DFT results

Q: What does r2SCAN+rVV10 give for tetragonal copper iron bromide (CuFeBr4) (P-42c, tetragonal)?
A: The formation energy is -0.6 eV per atom.

Q: What does DFT-r2SCAN give for hexagonal intermetallic Pt2ZrAl (P6_3/mmc, hexagonal)?
A: The formation energy is -1.2 eV per atom.

Q: What does DFT-r2SCAN give for tetragonal scandium manganese phosphide (ScMn2P2) (I4/mmm, tetragonal)?
A: The formation energy is -0.9 eV per atom.

Task: estimate the DFT-r2SCAN result for orthorhombic rubidium sodium thallium oxide (Rb4NaTlO4) (P2_12_12, orthorhombic).
Answer: formation energy -1.2 eV per atom